* CoPt2 (#141), (1 1 0) surface plane, 5.4 Å film: r2SCAN density of states within about 0.2 eV of the Fermi level 0.907 states/eV per atom, spin polarisation near the Fermi level -36.02 %, largest spin moment on one atom 2.338 μB